According to r²SCAN, an O atom (bonded to 2 Ga and 1 Zn; 2.99 Å from the defect) at interstitial H (charge +1; as a hydroxyl; nearest metals In at 2.4 Å, In at 2.6 Å, Ga at 2.9 Å, Ga at 3.0 Å and Zn at 3.2 Å) in low-density a-InGaZnO₄ model with ρ = 5.24 g·cm⁻³ (remark: such values missed their lab check; a learned potential made the glass) has a nuclear quadrupole coupling constant C_Q of ¹⁷O of 5.35 MHz and a η_Q of 0.62.
According to LAK on r2SCAN geometries, an O atom (bonded to 2 In and 2 Zn; 2.58 Å from the defect) at an O vacancy holding two H (charge 0; as two H on metals; the missing O was bonded to 3 In; nearest metals In at 1.9 Å, In at 2.2 Å, In at 2.3 Å, Zn at 2.9 Å and Zn at 3.2 Å) in amorphous 4:2:3 indium-gallium-zinc oxide (remark: such values missed their lab check; a learned potential made the glass) has a nuclear quadrupole coupling constant C_Q of ¹⁷O of 1.91 MHz.